Simulation summary

At the DFT (r2SCAN) level, cubic Co1 La2 O6 Sn1 (space group Fm-3m) shows a magnetic moment of 0.30 μB/atom.
According to DFT (PBEsol), tetragonal C1 Si3 (space group P-4m2) (remark: without LO-TO splitting) has a highest zone-center phonon of 622 cm-1.
In the lab, Mn1 Te1 (P63/mmc) shows an ordered moment of 5 μB (NiAs type, for Mn). According to DFT (PBEsol), hexagonal Mn1 Te1 (space group P63/mmc) has a mean Fermi velocity of 3.341 10⁵ m/s and a largest spin moment on one atom of 3.744 μB.
At the DFT (PBEsol) level, ZnReS4 (space group P2/m) shows a volume of 16.6 Å³/atom.
At the PBE+U level, orthorhombic B1 Li1 O4 V1 (space group Pnma) shows a largest spin moment on one atom of 1.090 μB.
According to DFT (PBE), orthorhombic O6 Si2 Sn1 (space group C222) has a volume of 16.5 Å³/atom.
At the PET-OMat-S (machine-learned potential) level, rhombohedral B6 Ba2 Cu1 O12 (space group R-3) shows a volume of 11.9 Å³/atom.
According to DFT (PBE), rhombohedral Al2 Ga1 O6 Sc1 (space group R3) (-1.6% biaxial strain in the (11-20) plane) has a volume of 9.7 Å³/atom.
At the RPBE+D3 level, Li2AuAgSn2 (space group P-6m2) (+1% biaxial strain in the (0001) plane) shows a density of states within about 0.2 eV of the Fermi level of 0.290 states/eV per atom, an energy relative to the unstrained cell of 1.970 meV/atom and a mean in-plane stress, positive in tension of 1.446 GPa.
At the AM05 level, orthorhombic Si1 Ti1 (space group Cmmm) (+1.6% biaxial strain in the (010) plane) shows a density of states within about 0.2 eV of the Fermi level of 0.512 states/eV per atom, an energy relative to the unstrained cell of 3.831 meV/atom and a mean in-plane stress, positive in tension of 2.670 GPa.
According to hybrid DFT (HSE06), a sheet of CrSe2 (remark: doubtful: this k-mesh is coarse for a metal) has a work function of 6.68 eV.
According to Stillinger-Weber (force field), cubic ordered Cd0.75Hg0.25Te (space group P-43m) (-1% biaxial strain in the (001) plane) has a volume of 33.6 Å³/atom.